According to r²SCAN, Ni2Pt2Cd (space group I4/mmm) has a ΔE_f of -0.16 eV atom⁻¹. At the r²SCAN level, TiMnGa (space group P-62m) shows a ΔE_f of -0.40 eV atom⁻¹. According to r2SCANh, Li5BiO5 (space group C2/m) has a ΔE_f of -1.76 eV atom⁻¹. At the r2SCAN+rVV10 level, Rb2AgVSe4 (space group Fddd) (ISPIN = 1) shows a ΔE_f of -1.01 eV atom⁻¹. According to r²SCAN, CuVS3 (space group Pnma) has a ΔE_f of -0.73 eV atom⁻¹. At the r²SCAN level, Ba3CdN (space group P63/mmc) shows a ΔE_f of -0.50 eV atom⁻¹. According to GGA-PBE, KMn2S2 (space group I4/mmm) has a ΔE_f of -0.76 eV atom⁻¹. According to r²SCAN, Na2Sr2(O2)3 (space group I2_13) has a ΔE_f of -1.67 eV atom⁻¹. At the r²SCAN level, RbKO (space group F-43m) shows a ΔE_f of -1.10 eV atom⁻¹. According to r²SCAN, SiAs2O5 (space group I-4) has a ΔE_f of -1.84 eV atom⁻¹. According to r2SCAN+rVV10, LuNpSe4 (space group P21/m) has a ΔE_f of -1.66 eV atom⁻¹. At the r²SCAN level, CaPtZn2 (space group Cmcm) shows a ΔE_f of -0.66 eV atom⁻¹. At the r2SCAN+rVV10 level, InGaBr2 (space group Pmma) shows a ΔE_f of -0.62 eV atom⁻¹. According to r²SCAN, Li2SrBe(PO4)2 (space group P-1) (ISPIN = 1) has a ΔE_f of -2.77 eV atom⁻¹. According to r2SCAN+U+rVV10, Cs2CuMnBr6 (space group Cmc2_1) has a ΔE_f of -1.37 eV atom⁻¹. According to GGA-PBE, Ni3Si3Se2S (space group Pmn2_1) has a ΔE_f of -0.33 eV atom⁻¹.